Simulation summary

| crystal | case | theory | remark | electron-impact ionization rate coefficient (Maxwellian electrons, kT = 2 eV) [m³/s] | electron-impact ionization rate coefficient (Maxwellian electrons, kT = 3 eV) [m³/s] | electron-impact ionization rate coefficient (Maxwellian electrons, kT = 5 eV) [m³/s] | electron-impact ionization rate coefficient (Maxwellian electrons, kT = 10 eV) [m³/s] |
|---|---|---|---|---|---|---|---|
| gaseous GaH3 | name: gallium trihydride | binary-encounter-Bethe (BEB) theory on Hartree-Fock orbitals with an ωB97M-V threshold | not checked against measurements | 1.2e-16 | 1.1e-15 | 7.2e-15 | 3.5e-14 |
| gaseous Mo(CO)4(PH3) | name: tetracarbonyl(phosphine)molybdenum | binary-encounter-Bethe (BEB) theory on Hartree-Fock orbitals with an ωB97M-V threshold | not checked against measurements; Hartree-Fock's electronic state may differ from DFT's | 1.4e-15 | 7.2e-15 | 3.4e-14 | 1.5e-13 |
| gaseous OsH | name: osmium monohydride | binary-encounter-Bethe (BEB) theory on Hartree-Fock orbitals with an ωB97M-V threshold | not checked against measurements; Hartree-Fock's electronic state may differ from DFT's | 4.3e-16 | 2.7e-15 | 1.4e-14 | 5.8e-14 |
| gaseous SiFBr3 | name: tribromofluorosilane | binary-encounter-Bethe (BEB) theory on Hartree-Fock orbitals with an ωB97M-V threshold | not checked against measurements | 2.5e-16 | 2.5e-15 | 1.8e-14 | 9.9e-14 |
| gaseous MoOCl(OEt) | name: chloro(ethoxo)oxomolybdenum | binary-encounter-Bethe (BEB) theory on Hartree-Fock orbitals with an ωB97M-V threshold | not checked against measurements; Hartree-Fock's electronic state may differ from DFT's | 2.4e-16 | 2.1e-15 | 1.5e-14 | 9e-14 |
| gaseous TeCl(NHMe) | name: chloro(methylamido)tellurium | binary-encounter-Bethe (BEB) theory on Hartree-Fock orbitals with an ωB97M-V threshold | not checked against measurements | 6.2e-16 | 4e-15 | 2.2e-14 | 1e-13 |
| gaseous NbF2Cl3 | name: trichlorodifluoroniobium | binary-encounter-Bethe (BEB) theory on Hartree-Fock orbitals with an ωB97M-V threshold | not checked against measurements; Hartree-Fock's electronic state may differ from DFT's | 9.2e-17 | 1.2e-15 | 1.1e-14 | 7.4e-14 |
| gaseous SiOClBr | name: bromochlorooxosilicon | binary-encounter-Bethe (BEB) theory on Hartree-Fock orbitals with an ωB97M-V threshold | not checked against measurements | 1.3e-16 | 1.4e-15 | 1.1e-14 | 6.4e-14 |
| gaseous AlCl2(SH) | name: dichloro(sulfanyl)aluminium | binary-encounter-Bethe (BEB) theory on Hartree-Fock orbitals with an ωB97M-V threshold | not checked against measurements | 2.2e-16 | 2.2e-15 | 1.6e-14 | 8.7e-14 |
| gaseous Re(OMe) | name: methoxorhenium | binary-encounter-Bethe (BEB) theory on Hartree-Fock orbitals with an ωB97M-V threshold | not checked against measurements; Hartree-Fock's electronic state may differ from DFT's | 7.1e-16 | 3.9e-15 | 1.9e-14 | 7.9e-14 |
| gaseous Zn(O2CH) | name: (formato)zinc | binary-encounter-Bethe (BEB) theory on Hartree-Fock orbitals with an ωB97M-V threshold | not checked against measurements | 2.4e-16 | 1.6e-15 | 8.8e-15 | 4.4e-14 |
| gaseous Re(NMe2) | name: (dimethylamido)rhenium | binary-encounter-Bethe (BEB) theory on Hartree-Fock orbitals with an ωB97M-V threshold | not checked against measurements; Hartree-Fock's electronic state may differ from DFT's | 1.2e-15 | 5.9e-15 | 2.7e-14 | 1.1e-13 |
| gaseous BCl(AsH3) | name: (arsine)chloroboron | binary-encounter-Bethe (BEB) theory on Hartree-Fock orbitals with an ωB97M-V threshold | not checked against measurements | 3.8e-16 | 2.9e-15 | 1.7e-14 | 8.2e-14 |
| gaseous SiH2F(NsBu2) | name: (di-sec-butylamino)fluorosilane | binary-encounter-Bethe (BEB) theory on Hartree-Fock orbitals with an ωB97M-V threshold | not checked against measurements | 4.5e-16 | 3.8e-15 | 2.8e-14 | 1.6e-13 |
| gaseous MoCl5(NCO) | name: pentachloro(isocyanato)molybdenum | binary-encounter-Bethe (BEB) theory on Hartree-Fock orbitals with an ωB97M-V threshold | not checked against measurements; Hartree-Fock's electronic state may differ from DFT's | 3e-16 | 3.1e-15 | 2.4e-14 | 1.4e-13 |
| gaseous BCl(OtBu) | name: (tert-butoxo)chloroboron | binary-encounter-Bethe (BEB) theory on Hartree-Fock orbitals with an ωB97M-V threshold | not checked against measurements | 3.8e-16 | 2.7e-15 | 1.8e-14 | 1e-13 |
| gaseous Co(MeCp)(CO) | name: carbonyl(methylcyclopentadienyl)cobalt | binary-encounter-Bethe (BEB) theory on Hartree-Fock orbitals with an ωB97M-V threshold | not checked against measurements; Hartree-Fock's electronic state may differ from DFT's | 7.2e-16 | 4.4e-15 | 2.4e-14 | 1.2e-13 |
| gaseous MoO2Cl2(py) | name: dichlorodioxo(pyridine)molybdenum | binary-encounter-Bethe (BEB) theory on Hartree-Fock orbitals with an ωB97M-V threshold | not checked against measurements; Hartree-Fock's electronic state may differ from DFT's | 3.1e-16 | 3.1e-15 | 2.4e-14 | 1.4e-13 |
| gaseous BaS | name: barium monosulfide | binary-encounter-Bethe (BEB) theory on Hartree-Fock orbitals with an ωB97M-V threshold | not checked against measurements; too low, as an outer core shell is left out | 5.8e-15 | 2.2e-14 | 7.2e-14 | 2e-13 |
| gaseous SnEtCl3 | name: trichloro(ethyl)tin | binary-encounter-Bethe (BEB) theory on Hartree-Fock orbitals with an ωB97M-V threshold | not checked against measurements | 2.4e-16 | 2.5e-15 | 2e-14 | 1.1e-13 |
| gaseous IrCp(PF3) | name: (cyclopentadienyl)(trifluorophosphine)iridium | binary-encounter-Bethe (BEB) theory on Hartree-Fock orbitals with an ωB97M-V threshold | not checked against measurements; Hartree-Fock's electronic state may differ from DFT's; a ground state's spin is unsure | 9e-16 | 5.4e-15 | 2.9e-14 | 1.4e-13 |
| gaseous Mo(PF3) | name: (trifluorophosphine)molybdenum | binary-encounter-Bethe (BEB) theory on Hartree-Fock orbitals with an ωB97M-V threshold | not checked against measurements; Hartree-Fock's electronic state may differ from DFT's; a ground state's spin is unsure | 9.3e-16 | 4.6e-15 | 2.1e-14 | 8.5e-14 |
| gaseous TeCl(OiPr) | name: chloro(isopropoxo)tellurium | binary-encounter-Bethe (BEB) theory on Hartree-Fock orbitals with an ωB97M-V threshold | not checked against measurements | 6e-16 | 4e-15 | 2.4e-14 | 1.2e-13 |
| gaseous PdBr | name: palladium monobromide | binary-encounter-Bethe (BEB) theory on Hartree-Fock orbitals with an ωB97M-V threshold | not checked against measurements; its ionization threshold is unsure; Hartree-Fock's electronic state may differ from DFT's | 5.7e-16 | 3.8e-15 | 2e-14 | 8.7e-14 |
| gaseous SnMeEt | name: ethyl(methyl)tin | binary-encounter-Bethe (BEB) theory on Hartree-Fock orbitals with an ωB97M-V threshold | not checked against measurements | 9.1e-16 | 5.2e-15 | 2.6e-14 | 1.1e-13 |
| gaseous MgCl | name: magnesium monochloride | binary-encounter-Bethe (BEB) theory on Hartree-Fock orbitals with an ωB97M-V threshold | not checked against measurements | 6.8e-16 | 3.7e-15 | 1.7e-14 | 6.7e-14 |
| gaseous HfCpH2 | name: (cyclopentadienyl)dihydridohafnium | binary-encounter-Bethe (BEB) theory on Hartree-Fock orbitals with an ωB97M-V threshold | not checked against measurements; Hartree-Fock's electronic state may differ from DFT's | 1.2e-15 | 6.3e-15 | 3.1e-14 | 1.3e-13 |
| gaseous YCl3(NH3) | name: amminetrichloroyttrium | binary-encounter-Bethe (BEB) theory on Hartree-Fock orbitals with an ωB97M-V threshold | not checked against measurements; Hartree-Fock's electronic state may differ from DFT's | 3.1e-16 | 3e-15 | 2.2e-14 | 1.1e-13 |
| gaseous Y(OH) | name: hydroxoyttrium | binary-encounter-Bethe (BEB) theory on Hartree-Fock orbitals with an ωB97M-V threshold | not checked against measurements; Hartree-Fock's electronic state may differ from DFT's | 3.2e-15 | 1.2e-14 | 3.7e-14 | 1e-13 |
| gaseous InH3(CO) | name: carbonyltrihydridoindium | binary-encounter-Bethe (BEB) theory on Hartree-Fock orbitals with an ωB97M-V threshold | not checked against measurements | 2.5e-16 | 2e-15 | 1.2e-14 | 5.7e-14 |
| gaseous GaClBr2 | name: dibromochlorogallium | binary-encounter-Bethe (BEB) theory on Hartree-Fock orbitals with an ωB97M-V threshold | not checked against measurements | 2.5e-16 | 2.4e-15 | 1.8e-14 | 9.4e-14 |
| gaseous GaCl3(OMe2) | name: trichloro(dimethyl ether)gallium | binary-encounter-Bethe (BEB) theory on Hartree-Fock orbitals with an ωB97M-V threshold | not checked against measurements | 2.4e-16 | 2.6e-15 | 2e-14 | 1.2e-13 |